Simulation summary

ωB97X-D3(BJ) run on gaseous Sn(GeH2Cl)Cl finished: μ = 3.18 D
r2SCAN meta-GGA run on amorphous Ga-Zn oxide (Ga:Zn = 5:1), O atom (neighbours Ga at 1.85 Å (which has 4 O), Ga at 1.90 Å (4 O), Ga at 1.94 Å (3 O); 2.88 Å from the defect) at an O vacancy (charge 0; the missing O was bonded to 2 Ga and 1 Zn; nearest metals Ga at 1.6 Å, Ga at 1.7 Å, Zn at 2.6 Å, Ga at 3.0 Å and Ga at 3.3 Å) (remark: not checked against measurements; a learned potential made the glass; with the core hole its sign may differ) finished: O 1s binding energy shift without final-state effects, relative to the O average in the defect-free film = 0.52 eV, defect-induced initial-state shift in the O 1s binding energy of the same atom = -0.37 eV
ωB97M-V/SMD//B3LYP-D4 run on first transition state in the aqueous cleavage of the Si-O bond of Si(CH3)2(OH)-OH (a cluster model of a low-k organosilicate) by acid hydrolysis with H3O⁺, 3 further explicit waters, etchant at 1 mol/L, associative path; at this point: Si-O forms and H transfer finished: Si-O WBO (bond to leaving group) = 0.50, IAO charge on the central Si atom = 1.69 e, intrinsic atomic orbital (IAO) charge of the departing oxygen = -0.71 e, Wiberg bond order (WBO) of the forming silicon–oxygen bond = 0.18
rev-vdW-DF2 run on reaction Rh(EtCp)(chd)* → Rh(cyclo[CH2CHCHCHCHCH])(EtCp)* + H* on Rh(211) precovered with 7.9 NH per nm², 1.78 nm² cell, chd: 1,3-cyclohexadiene (remark: this method missed its lab check on clean surfaces' barriers; it binds differently on the clean surface) finished: ΔΔE_TS (covered − clean, each vs. gas phase) = 3.66 eV
r2SCAN meta-GGA run on Sb at an W site in a-W39Si23N38, arithmetic mean over sites (remark: not checked against measurements; a learned potential made the glass; some hops end in hardly any well; sites were chosen for an easy hop of the host's atom) finished: migration energy for exchange with a neighbouring W vacancy = 1.56 eV
harmonic transition-state theory on rev-vdW-DF2 run on CH3CH(CH2)CH3 elimination step Al(CH3CH(CH2)CH3)(Cp)* ⟶ Al(Cp)* + CH3CH(CH2)CH3* on a NiAl(100) slab with Al termination (remark: this method missed its lab check on barriers; an adsorbate's ring lies on the surface, and has nearly left its metal) finished: log10 kf(200 °C) in s⁻¹ = 6.3, log10 kf(300 °C) in s⁻¹ = 7.4, log10 kf(400 °C) in s⁻¹ = 8.1, log10 of the site-normalized backward rate constant in s⁻¹ at unit coverages, 300 °C = 4.3
r2SCAN meta-GGA run on Y-substituted wurtzite AlN (33.3% cation-site substitution), (0001) film with εxx = εyy = -2% in the film plane, one Al32Y16N48 SQS supercell, all dipoles reversed together via the layered hexagonal structure (remark: the same calculation in r2SCAN+rVV10 missed its lab check; real films switch at far lower fields) finished: forward intrinsic coercive field (maximum-slope estimate from the switching path) = 39.8 MV/cm, intrinsic switching field from the maximum slope of the energy path, backward = 39.3 MV/cm
RPBE on rescaled r2SCAN geometries run on PdSi (Pnma), unsupported Ø 0.64 nm nanowire with [100] axial orientation, made, 12 atoms per unit cell, composition Pd6Si6, T = 300 K, transport along the wire axis (remark: not checked against measurements; gapped, so only thermal carriers conduct and the value is very unsure) finished: Sharvin conductance = 1.12 G₀, ballistic conductance per unit cross-sectional area = 0.267 ×10¹⁵ S/m², ballistic G/A as a fraction of the bulk value = 0.460, conductivity ratio σ/σ_bulk assuming equal, constant relaxation times = 0.141
r2SCAN on HSE06 geometries run on baddeleyite (ZrO2), vacancy-La pair (V_O–La_Zr), charge 0, spin 1/2, on the O site with 3 Zr at a mean 2.09 Å, about C1 symmetry, nucleus: Zr with 6 O at 2.07 to 2.17 Å, 3.6 Å from the atom with the most spin finished: spin density integrated over the atom's Voronoi cell = 0.242 electrons
DD-r2SCAN run on rutile SnO2, substitutional vanadium impurity at the Sn site, ground-state configuration in each charge state (remark: the supercell may bias an open shell's anisotropy; not checked against measurements) finished: P_min (q = 0), lowest principal value of the elastic dipole tensor Pij (P > 0 for expansion) = -11.1 eV, median of the three elastic dipole tensor eigenvalues for the defect with charge 0 (positive when the crystal tends to expand) = -10.2 eV, largest principal value of the elastic dipole tensor in charge state 0 (positive for lattice expansion) = -8.8 eV
r2SCAN meta-GGA run on O vacancy with one H inside, in amorphous InYO (cation ratio In:Y = 5:1), q = -1, H–In = 1.86 and 1.89 Å, nearest O at 2.50 Å from H (remark: a learned potential made the glass; this method's wavenumbers just missed their lab check) finished: highest-frequency H vibrational mode (harmonic) = 1592 cm^-1, Bader charge of the hydrogen atom = -0.47 e
r2SCAN meta-GGA run on amorphous InGaZnO4 of low density (4.75 g/cm³), Zn atom (bonded to 4 O; 3.44 Å from the defect) at an O vacancy with one H 4.3 Å away (charge +1; as H on metal; the missing O was bonded to 2 In and 1 Ga; the metals nearest to the vacant site are Ga at 1.9 Å, In at 2.4 Å, In at 2.9 Å, Zn at 3.3 Å and Zn at 4.0 Å) (remark: such values missed their lab check; a learned potential made the glass) finished: ⁶⁷Zn quadrupole coupling C_Q (eQV_zz/h) = -31.2 MHz, electric field gradient asymmetry parameter = 0.19
rev-vdW-DF2 run on the reaction MoCl5* → MoCl4* + Cl* on Mo(321) precovered with 7.2 Cl per nm², 1.11 nm² cell (remark: this method missed its lab check on clean surfaces' barriers; the layer rearranges into a higher form than its reference, and a lower one may exist; an adsorbed state may be short-lived; it may split as it lands; the barrier may be too high, as the path starts above the reactants' lowest state; no saddle was found on the path) finished: peak energy of the proposed pathway relative to the adsorbed products at infinite separation = 2.12 eV
HSE06-D3(BJ)//r2SCAN+rVV10 run on otherwise clean pseudomorphic Si0.5Ge0.5(001)-2×1 on Si (−2.0% in-plane strain), reaction BCl* → B* + Cl* (decomposition of an adsorbed fragment; the group's Cl moves to a surface Si atom that is two bonds from its site) bridging the two atoms of one dimer (Si and Si), A = 2.36 nm² per surface cell (remark: not checked against measurements; one random arrangement of the alloy) finished: reaction energy (ΔE_rxn) = 0.47 eV
HSE06 (relaxed in HSE06) run on interstitial H in amorphous In-Si-Zn oxide (In:Si:Zn = 3:1:2), Fermi level at the conduction band minimum, against ½H2 (remark: a learned potential made the glass; not checked against measurements) finished: SD over samples of the formation energy at the ground-state site, q = +1 = 0.11 eV, standard deviation across samples of the formation energy at the most stable site in charge state -1 (hydride only for charge -1) = 0.24 eV
rev-vdW-DF2 run on (-111) facet of monoclinic HfO2 hydroxylated to 2.3 terminal and 2.3 bridging OH sites per nm², band of the O-H stretch of OH bonded to Hf (one mode per cell) at the reacting site before the step O-H* + TaCl5 → O-TaCl4* + HCl, in-plane cell area of 1.3 nm² finished: mean length of the bonds involved in the stretch = 0.972 Å
transition-state theory on RPBE with r2SCAN+rVV10's prefactor run on S adatom on Ta(100) (remark: the same calculation in r2SCAN+rVV10 missed its lab check on barriers) finished: jump rate per path along the easiest diffusion direction at 25 °C = 2e-07 s⁻¹, jump rate per path along the easiest diffusion direction at 100 °C = 0.0017 s⁻¹, jump rate per path along the easiest diffusion direction at 250 °C = 51 s⁻¹, jump rate per path along the easiest diffusion direction at 400 °C = 15000 s⁻¹
r2SCAN+rVV10 run on bare Ir(111), band of the skeletal bend at N bonded to two C and two Ir (mixed with the skeletal bend at Ir bonded to 9 Ir and N; the 3rd highest in wavenumber of 3 such; one mode per cell) at the reacting site after the step Ti(NMe2)4 → Ti(NMe2)3* + NMe2*, 1.0 nm² cell (remark: such values missed their lab check in r2SCAN+rVV10; the product may have lower forms) finished: harmonic normal-mode frequency = 332 cm^-1, vibrational wavenumber in the harmonic approximation with hydrogen exchanged for deuterium = 299 cm^-1
r2SCAN meta-GGA run on Rh2Si (Pnma), (100) surface, Co2Si-type structure, axes b < a < c, 16.4 Å slab, relaxed in the 1×1 cell, cut between atomic planes 0.72 Å apart, with Rh outermost on both sides, on one of the slab's two faces, for the Rh atom 1.05 Å below the outermost atom finished: out-of-plane displacement Δz from the bulk site (positive outward) = -0.32 Å, magnitude of the lateral shift from the unrelaxed bulk position = 0.01 Å, Bader charge = -0.57 e, closest Rh-Si contact = 2.402 Å
TASK on r2SCAN+rVV10 geometries run on 2H-WS2 (P63/mmc) with Cl on 1% of the S sites (3.7×10²⁰ cm⁻³), bulk layered crystal, periodic array of neutral dopants, at the undoped r2SCAN+rVV10 lattice, site symmetry m, no spin-orbit coupling (remark: not checked against measurements; another form is close in energy, and other methods may prefer it) finished: rms electron–defect scattering matrix element of the dopant multiplied by supercell volume Ω, for q = 0.79 Å⁻¹ at 0.02 eV from the conduction band edge = 54 eV Å³
r2SCAN ΔSCF run on amorphous oxide with a metal composition of In:Ga:Zn = 3:1:1, O atom (of a hydroxyl; neighbours In at 2.10 Å (which has 6 O), In at 2.11 Å (5 O), In at 2.25 Å (6 O); H at 0.991 Å; 0.99 Å from the defect) at interstitial H (charge +1; as a hydroxyl; nearest metals In at 2.3 Å, In at 2.6 Å, In at 2.7 Å, In at 2.9 Å and In at 3.3 Å) (remark: a learned potential made the glass; includes a lasting rearrangement of the glass; without the cell's charged background, about 0.2 eV higher per unit of positive charge) finished: O 1s binding energy relative to the average for oxygen in the defect-free film = 1.34 eV
r2SCAN + T-matrix run on 4H-SiC (P63mc), substitutional Hf impurity at the C site, 4H phase, hexagonal carbon site, charge state 0, Hf displaced on relaxation as in a vacancy-interstitial pair (remark: not checked against measurements) finished: lowest frequency of resonant phonon scattering, identified from phase shifts, sharp or broad = 2.8 THz
binary-encounter-Bethe (BEB) theory on G0W0 levels//ωB97X-D3(BJ) run on gaseous SiH3(OH), name: silanol (remark: not checked against measurements) finished: total electron impact ionisation cross-section at 100 eV = 5.96 Å², total electron impact ionisation cross-section at 200 eV = 4.75 Å², total electron impact ionisation cross-section at 500 eV = 2.79 Å², total electron impact ionisation cross-section at 1000 eV = 1.69 Å²
DD-r2SCAN run on low quartz (SiO2), B interstitial, total magnetic moment 0 μB for q = -1 and 1 μB for q = -2, metastable configuration at q = -2 finished: (-/2-) charge transition level above the VBM = 9.33 eV, (-/2-) charge transition level below the CBM = 1.25 eV
r2SCAN on HSE06 geometries run on zincite (ZnO), vacancy-Ag pair (V_O–Ag_Zn), charge +2, spin 1/2, about Cs symmetry, nucleus: O with 4 Zn at 1.96 to 1.97 Å, 5.19 Å from the atom with the most spin (remark: in a test radical the isotropic part was over 25% off the all-electron value) finished: ¹⁷O Fermi contact term = -3.28 MHz, ¹⁷O dipolar hyperfine coupling T (A∥ = a_iso + 2T) = -2.89 MHz
r2SCAN ΔSCF on r2SCAN+rVV10 geometries run on bare amorphous Al2O3, C atom (bonded to 3 H and Al; one of 2 alike) of intact adsorbed AlMe3, coverage 0.90 per nm² (remark: its lab check passed, but had no case like this; one small patch, and a learned potential made the glass; at best metastable, as a reacted form is lower) finished: C 1s binding energy (referenced to the vacuum level of the adsorbate-free surface, calibrated to one measured line) = 288.96 eV
r2SCAN with half a core hole run on amorphous oxide with a metal composition of In:Ga:Zn = 2:3:1, O atom (neighbours Ga at 1.95 Å (which has 5 O), In at 2.18 Å (6 O), In at 2.18 Å (6 O), In at 2.32 Å (5 O)), melt-quench model no. 4, without defects, 1 eV smearing, energy calibration from the experimental ZnO peak position (remark: not checked against measurements; a learned potential made the glass) finished: X-ray absorption cross-section σ at O K-edge peak 1 of 4 = 0.80 Mb, O K-edge XAS intensity at the top of peak 2 of 4 (as a cross section) = 1.07 Mb, O K-edge XANES peak cross-section (peak 3 of 4) = 1.21 Mb, O K-edge XAS intensity at the top of peak 4 of 4 (as a cross section) = 0.43 Mb
PBE0-D3(BJ) on r2SCAN+rVV10 geometries run on amorphous GeSe2, one HCl molecule (remark: not checked against measurements; a learned potential made the glass; in some cells the gas only turns or shifts at the saddle, or the barrier is only a lower bound for its path, or a lower path may be missing, or the top is approximate, as no saddle converged, or one of the path's saddles is unconfirmed, so the barrier may be too low) finished: activation energy for permeation, from the gas phase to the top of the easiest path through the glass (median of 5 cells) = 0.40 eV
r2SCAN meta-GGA run on diffusion of the pair of substitutional B and a vacancy on Si sites along the coincidence interface of tetragonal MoSi2(110) with Ta-terminated WC-type TaN(0001), near-coincidence 4:9 cell, rotated through 0.1°, TaN layer under 2.8% and 2.5% in-plane strain (remark: this method missed its lab check; an idealized interface) finished: migration energy barrier in the [-111] direction = 2.63 eV, in-plane diffusion barrier normal to [-111] = 2.63 eV, lowest-direction migration energy relative to bulk = 2.02 eV, migration barrier in the easiest direction minus the bulk's, plus the segregation energy = -0.61 eV
rev-vdW-DF2 run on reaction H2* → 2 H* on Co/Si-terminated CoSi(100) precovered with 13.7 Si per nm², in-plane cell area 1.17 nm² (remark: not checked against measurements) finished: reaction energy with each species adsorbed separately = -0.92 eV
r2SCAN meta-GGA run on VSi2 (P6222), interstitial Br, most stable site, Br takes a site of Si and pushes that atom out, Br next to 5 V and 9 Si, host Si displaced off the lattice sites, Br taken from Br2 gas (remark: not checked against measurements; the lowest interstitial has a host atom off its site, which may take a high barrier to reach; in the undisturbed crystal it would dissolve less, bind to vacancies much more strongly and perhaps move faster) finished: energy of solution ΔE_sol (ZPE not included) = 8.02 eV, heat of solution with zero-point correction = 8.04 eV
r2SCAN ΔSCF on r2SCAN+rVV10 geometries run on bare Pd(111) slab, Si atom (in H6NSi3; bonded to 2 H and N, and to 3 Pd of the surface; one of 3 alike) of reacted trisilylamine (split into H6NSi3 (on Pd) and 3 × H (on Pd)), surface concentration Γ = 0.95 nm⁻² (remark: its lab check passed, but had no case like this; other products may be lower) finished: Si 2p3/2 core-level binding energy relative to EF (calibrated against one experimental peak) = 100.16 eV